Calculated properties

Compound; Space group; Case; Method; Remark; Result
trigonal Mg₄GeSiO₈; P3m1, #156; uniaxial strain ∥ [0001]: -0.8%; GLLB-SC; -; hole mass (harmonic mean over directions) 5.247 m_e
cubic CaZrO3; Pm-3m; at 4.5 GPa; PBE; doubtful; hole mass (harmonic mean over directions) 1.253 m_e
rhombohedral AlScY₂N₄; R3m, #160; -; PBE; doubtful: the gap is so narrow that the bands may be inverted; hole mass (harmonic mean over directions) 0.409 m_e
rhombohedral In₃Sc₃YN₇; R3m, #160; -; SCAN; -; hole mass (harmonic mean over directions) 0.426 m_e
orthorhombic Ti₂SrBaO₆; Cmmm, #65; with the lattice vectors of BaSrHf₂O₆; r2SCAN; doubtful; hole mass (harmonic mean over directions) 1.308 m_e
monoclinic TiZrO₄; C2/m, #12; uniaxial strain ∥ [010]: +0.8%; PBE; -; hole mass (harmonic mean over directions) 2.703 m_e
monoclinic Cd₅PbS₂Se₄; Cm, #8; -; r2SCAN+rVV10; doubtful; hole mass (harmonic mean over directions) 0.916 m_e
orthorhombic Hf₂SrSnO₆; Amm2, #38; -; PBE; doubtful; hole mass (harmonic mean over directions) 3.136 m_e
MgSnZn2O4; P-42m; at 4 GPa; WC; doubtful; hole mass (harmonic mean over directions) 1.641 m_e
trigonal Nb₂SnBa₃O₉; P3̄m1, #164; -; PBEsol; -; hole mass (harmonic mean over directions) 0.500 m_e
monoclinic ZrHf₂SiO₈; P2, #3; with the lattice vectors of Hf₂ZrTiO₈; SCAN; doubtful; hole mass (harmonic mean over directions) 3.715 m_e
SnSSe; C2/m; -; r2SCAN+D3(BJ); -; hole mass (harmonic mean over directions) 0.494 m_e
monoclinic NbTaO₅; Pm, #6; +2% biaxial strain in (010), no Poisson relaxation; LDA; doubtful; hole mass (harmonic mean over directions) 2.085 m_e
orthorhombic HfGeO₄; Cmmm, #65; -; revPBE; -; hole mass (harmonic mean over directions) 1.748 m_e
cubic ZrBaO₃; -; biaxially strained by -3% in the (001) plane; AM05; doubtful; hole mass (harmonic mean over directions) 1.171 m_e
monoclinic BiNaO₃; C2/m, #12; -; LDA; doubtful; hole mass (harmonic mean over directions) 4.660 m_e
trigonal GaScN₂; P3m1, #156; biaxially strained by +3% in the (112̄0) plane; GLLB-SC; doubtful; hole mass (harmonic mean over directions) 0.965 m_e
trigonal HgCdZnSe₃; P3m1, #156; -; r2SCAN; -; "hole mass (harmonic mean over directions) 0.130 m_e; shear modulus (Hill average) 17.47 GPa; Young's modulus (Hill average) 47.31 GPa; elastic constant C11 79.19 GPa; elastic constant C12 39.65 GPa"
In₈Te₂Se₅S; -; 2D sheet, εyy = +3%, other strain components zero, y in-plane and ⊥ shortest lattice vector; PBEsol; -; "hole mass (harmonic mean over directions) 3.734 m_e; energy relative to the unstrained cell 4.863 meV/atom; uniaxial stress, positive in tension 1.466 N/m"
orthorhombic Na₂SiO₃; Cmc2₁, #36; -; revPBE; doubtful; hole mass (harmonic mean over directions) 3.330 m_e
Zn4SnGeSi2N8; P1; -1% uniaxial strain along [100]; PBE; -; "hole mass (harmonic mean over directions) 0.655 m_e; energy relative to the unstrained cell 1.160 meV/atom; uniaxial stress, positive in tension -3.058 GPa"
YSc3InN5; Cmmm; -; PBEsol; doubtful: the gap is so narrow that the bands may be inverted; hole mass (harmonic mean over directions) 0.339 m_e
AlTaO4; Cmmm; -; PBEsol; -; hole mass (harmonic mean over directions) 1.640 m_e
monoclinic Pb₄SSeTe₂; P2/m, #10; -; optB88-vdW; doubtful; hole mass (harmonic mean over directions) 0.137 m_e
GaAl6As7; R3m; +1.12% shear strain between [0001] and [1-100]; PBE; -; "hole mass (harmonic mean over directions) 0.215 m_e; energy relative to the unstrained cell 0.326 meV/atom; shear stress 0.399 GPa"
monoclinic Ta₂InLuO₈; P2, #3; biaxially strained by +3% in the (001) plane; LDA; doubtful; hole mass (harmonic mean over directions) 1.575 m_e
monoclinic PdCs₂I₂F₄; C2/m, #12; uniaxial strain ∥ [010]: -0.5%; PBEsol; -; hole mass (harmonic mean over directions) 0.260 m_e
tetragonal TiZrBa₂O₆; P4/mmm, #123; biaxially strained by +1.5% in the (001) plane; PBEsol; doubtful; hole mass (harmonic mean over directions) 1.206 m_e
monoclinic ZrHfO₄; Pc, #7; 12 GPa; rVV10; -; hole mass (harmonic mean over directions) 1.453 m_e
trigonal AlGaIn₄P₆; P3m1, #156; -; PBEsol; -; hole mass (harmonic mean over directions) 0.211 m_e
orthorhombic Ge₂N₂O; Cmc2₁, #36; uniaxial strain ∥ [001]: -1.2%; PBE; -; "hole mass (harmonic mean over directions) 1.701 m_e; energy relative to the unstrained cell 1.559 meV/atom; uniaxial stress, positive in tension -2.683 GPa"
WMoTe4; P-6m2; +0.5% biaxial strain in the (0001) plane; rev-vdW-DF2; doubtful; hole mass (harmonic mean over directions) 1.364 m_e